Simulation summary

Crystal; Symmetry; System; Functional; Remark; Result
Si(100)-(2×1) with one OH and one H coadsorbed on each dimer in a non-alternating arrangement along the row; -; "C atom (in a molecule with no bond to the surface; bonded to 3 C) of intact adsorbed benzaldehyde, θ = 0.85 nm⁻²"; r2SCAN ΔSCF on r2SCAN+rVV10 geometries; "its lab check passed, but had no case like this; the surface is metastable, as it has a lower form; at best metastable, as a reacted form is lower; less sure, as electrons probably drifted into a level that the hole pulls down"; C 1s BE (vs. E_vac of the adsorbate-free surface, one-point calibration to experiment) 290.23 eV
bare β-Ga2O3(010); -; "Ti atom (in Cl3Ti; bonded to 3 Cl, and to 2 O of the surface) of the adsorbed product of the step TiCl4 → TiCl3* + Cl*, coverage 0.73 per nm²"; r2SCAN+rVV10; "the surface is metastable, as it has a lower form; the product may have lower forms"; "shortest Ti–Cl bond length 2.18 Å; Ti-Cl bond length (max) 2.58 Å; minimum adsorbate–substrate bond length d(Ti–O) 1.72 Å; d_max(Ti–O_surf) 1.88 Å; height relative to the topmost heavy atom of the surface before adsorption 1.5 Å"
Ta((CH3)3CN)(N(CH3)2)3 + SiHCl3 gas-phase silylation to Ta((CH3)3CN)(N(CH3)2)2(SiCl3) + HN(CH3)2; -; -; transition-state theory with Eckart tunneling on ωB97M-V//ωB97X-D3(BJ); "not checked against measurements; one step's saddle wasn't found in DFT"; "log10(k_∞/k_coll) at 100 °C -13.0; log10(k_∞/k_coll) at 200 °C -11.5; log10(k_∞/k_coll) at 300 °C -10.5; log10(k_∞/k_coll) at 400 °C -9.7"
adsorbate-free α-Al2O3(1-102); -; ordered monolayer of the alcohol C12H26O (R-OH → RO* + H*, R = dodecyl, H* on a surface anion); r2SCAN+rVV10 on rev-vdW-DF2 geometries; "not checked against measurements; a small difference, which magnifies errors"; ΔE per added molecule (2.74 → 4.11 molecules/nm², ΔE < 0 favorable) -3.3 eV
N vacancy near the interface of Si3N4 deposited on the polar faces of Al0.25Ga0.75N; -; 5.8 Å into the Al0.25Ga0.75N from interface 2, the N face, (000-1), of Al0.25Ga0.75N against Si3N4, total charge +2, reaction: H in the N vacancy → the vacancy + H on a nearby anion; HSE06 + transition-state theory with a kT/h prefactor; "one path at one site in one model; not checked against measurements"; "log10 of the forward rate constant (s⁻¹) from the ZPE-corrected barrier at 125 °C -15.1; log10 of the forward rate constant (s⁻¹) from the ZPE-corrected barrier at 400 °C -3.4"
a-Ga-Zn-O (cation ratio Ga:Zn = 2:1); -; O atom (bonded to 2 Ga and 1 Zn at 1.86 to 1.92 Å), defect-free, melt-quenched sample 5; r2SCAN; "such values missed their lab check; a learned potential made the glass"; "C_Q(¹⁷O) 2.62 MHz; quadrupole asymmetry parameter η 0.62"
bare rutile SnO2(110); -; ordered monolayer of the phosphonic acid C6H2F5O3P (R-PO(OH)2 → RPO3H* + H*, R = pentafluorophenyl, H* on a surface anion), 1.86 molecules per nm², 2 per cell; rev-vdW-DF2; "this kind of calculation missed its lab check; sensitive to the slab's thickness; such tilts were far too large; protons moved, so the layer isn't quite the equation's product"; mean chain tilt from the substrate normal 41 degrees
bare NiAl(110); -; Cl atom (bonded to W, and to Ni of the surface) of intact adsorbed WCl6, coverage 1.08 per nm²; PBEsol ΔSCF on r2SCAN+rVV10 geometries; "not checked against measurements; partly dissociated, with a bond stretched by over 18%; may be in another magnetic state; at best metastable, as a reacted form is lower"; Cl 2p3/2 binding energy shift relative to Cl bonded to W in gas-phase WCl6 (work function of the adsorbate-free surface added) -1.90 eV
RuAl; Pm-3m; randomly placed Sb atoms on Al sites, 25.0 per 100 lattice sites, or 50% of the Al sites; LDA on PBEsol geometries; -; DOS at E_F 0.18 states/(eV atom)
a-Al2O3 on (-201)-oriented β-Ga2O3; -; "O atom (bonded to 4 Ga at 1.85 to 2.17 Å; 5.0 Å from the defect's centre; 3.4 Å into the β-Ga2O3 from the interface) at an O vacancy (charge 0; 3.1 Å into the β-Ga2O3 from the interface) in a stack"; PBEsol ΔSCF on HSE06 geometries; "atoms' shifts narrowly missed their lab check; one small model of the interface; the glass has partly ordered"; "shift in O 1s binding energy relative to the average O 1s line in pristine β-Ga2O3 0.07 eV; initial-state part of the O 1s shift (relative to the mean line inside the β-Ga2O3 without the defect) -0.01 eV; final-state (screening) part of the O 1s shift (relative to the mean line inside the β-Ga2O3 without the defect) 0.08 eV"
bixbyite In2O3; -; Mg–N defect pair (Mg(In)–N(O)), +1 charge state, spin-1/2, at the In site with 6 O neighbors at an average distance of 2.19 Å, near-C1 symmetry; HSE06; -; "total spin population on the In atoms 0.00 electrons; total spin population on the Mg atoms 0.01 electrons; total spin population on the N atoms 0.68 electrons; total spin population on the O atoms 0.31 electrons"
a-SiO2 with 4.1 surface OH sites per nm²; -; "band of the C-C stretch of CH2 bonded to C and Si (mixed with the C-C stretch of CH3 bonded to C; one mode per cell) at the reacting site after the step O-H* + Si(nPr)Cl3 → O-Si(nPr)Cl2* + HCl, cell area 1.5 nm²"; rev-vdW-DF2; "one small patch, and a learned potential made the glass; the product may have lower forms"; bond length averaged over the stretching bonds 1.539 Å
anatase cell of 16 TiO2 units in which erbium replaces 1 of the titanium atoms and fluorine replaces 1 of the oxygen atoms; -; most stable configuration found, fully relaxed, Pm symmetry, ideal anatase axes, a ≤ b; PBEsol; not checked against measurements; "unit-cell edge length a 3.776 Å; unit cell parameter b 3.796 Å; c 9.757 Å; volume per f.u. 34.96 Å³; maximum deviation of the cell angles from 90° 0.1 degrees"
unmodified iridium (111); -; ordered monolayer of the sulfonic acid C4H10O3S (R-SO3H → RSO3* + ½ H2, R = butyl), 3.93 × 10¹⁴ molecules/cm², 1 per cell; optB88-vdW on rev-vdW-DF2 geometries; "this kind of calculation missed its lab check; such changes were mostly too negative; noisy by about 0.05 eV"; coating-induced work function change -0.47 eV
(111) BaF2; -; reaction Ba* + 2 F* + 2 HNMe2(g) → Ba vacancy + Ba(NMe2)2(g) + 2 HF(g) at a top Ba atom (originally bonded to 7 F), 1.48 nm² surface cell; ωB97M-V//r2SCAN+rVV10; r2SCAN+rVV10 missed its lab check on which materials etch; overall energy of reaction per atom etched 9.66 eV
amorphous LaAlO3; -; one N2 molecule, at one cell's bottleneck, in a ring of 2 Al, 2 La and 4 O atoms, centred 1.66 Å from the nearest atom of the undisturbed glass, closest contact N to O 2.46 Å, at the transition state; r2SCAN+rVV10; "a learned potential made the glass; bonds of the glass change; a lower path may be missing"; "net Bader charge on the molecule -0.19 e; intramolecular bond length 1.121 Å; maximum displacement magnitude among the glass matrix atoms 0.99 Å; strain energy stored in the glass 1.98 eV"